Computed values

crystal & symmetry & system & theory & remark & result \\
\hline
bilayer of GaSe-type In2SeTe (Te-In-In-Se from the bottom) on GaSe-type In2SeTe (Se-In-In-Te from the bottom) in AbbA AbbA stacking & - & sites lettered from the bottom, anions in capitals & optB86b-vdW & not checked against measurements; sensitive to the choice of valence shells & E − E(AbbA BccB) 100.25 meV per unit cell; vertical distance between the nearest atomic planes of adjacent layers 4.084 Å \\
c-elemental silicon & - & Te(Si)-Sn(Si) associate, charge +1, spin 1/2, about C3v symmetry, nucleus: Si with 4 Si at 2.35 to 2.36 Å, 5.74 Å from the atom with the most spin, mean of 3 alike & DD-PBE0 on HSE06 geometries & probably depends on the cell's size & Voronoi spin population of the atom 0.004 electrons \\
Nb (columbium) & No. 229 & substrate-free layer, 0.7 nm thick, parallel to the (110) plane, 3 atomic layers, with 6.4 N atoms/nm² adsorbed in an ordered layer on the top face, 300 K, current along [001] & r²SCAN & not checked against measurements & ballistic Landauer conductance per unit width at μ − EF = -0.2 eV 10.7 G₀/nm; ballistic Landauer conductance per unit width at μ − EF = -0.1 eV 10.8 G₀/nm; ballistic Landauer conductance per unit width at μ − EF = +0.1 eV 10.4 G₀/nm; ballistic Landauer conductance per unit width at μ − EF = +0.2 eV 11.0 G₀/nm \\
bixbyite yttrium sesquioxide & - & Al(Y), charge +1, spin 1/2, on the Y site with 6 O at a mean 2.28 Å, about C1 symmetry, nucleus: Y with 6 O at 2.21 to 2.35 Å, 2.32 Å from the atom with the most spin & r²SCAN on HSE06 geometries & - & Voronoi spin population of the atom -0.007 electrons \\
insertion Nb(CH₃)₃Cl₂(g) + SiF₂(g) → Nb(SiClF₂)(CH₃)₃Cl(g) & - & - & collision theory for hard spheres 5 Å across & not checked against measurements; no saddle was found, and the real rate may be far lower; may be far slower at low pressure & upper limit to log₁₀ k at 100 °C (high-pressure limit, k in cm³ molecule⁻¹ s⁻¹) -9.5; upper limit to log₁₀ k at 200 °C (high-pressure limit, k in cm³ molecule⁻¹ s⁻¹) -9.5; upper limit to log₁₀ k at 300 °C (high-pressure limit, k in cm³ molecule⁻¹ s⁻¹) -9.4; upper limit to log₁₀ k at 400 °C (high-pressure limit, k in cm³ molecule⁻¹ s⁻¹) -9.4 \\
adsorbate-free Ru (0001) facet & - & C atom (bonded to H, 2 C and Mo, and to Ru of the surface; C-C 1.43 Å, C-Mo 2.38 Å, C-surface Ru 2.49 Å) of intact adsorbed Mo(C6H6)2, coverage 0.99 per nm² & r²SCAN on r²SCAN+rVV10 geometries & partly dissociated, with a bond stretched by over 18%; at best metastable, as a reacted form is lower & initial-state Bader charge of C (no core hole) -0.23 e; Bader charge on core-ionised C, counting the hole's positive charge -1.30 e; screening electrons gained by the adsorbate with the core hole (Bader count, which overstates charge transfer) 0.85 \\
aqueous-phase scission of the Si-C linkage by F⁻ in the SiF₃-CH₃ cluster representing a low-κ organosilicate dielectric & - & 6 further explicit waters, etchant at 1 mol/L, associative path & LC-ωPBE-D3(BJ)/SMD//B3LYP-D4 & this method missed its lab check & Gibbs energy of activation at 25 °C taken as the largest increase from the reactants or any preceding minimum 122.0 kJ/mol; lg(k/s⁻¹) per bond from Eyring theory at 25 °C and c(etchant) = 1 mol/L -8.6 \\
theta-aluminum(III) oxide & - & Hᵢ-v(O) associate, charge +1, at a 3-fold site of O, Cs symmetry & HSE06 at r²SCAN's lattice & the H fills the vacancy & d_min(H–Al) at the defect 1.709 Å \\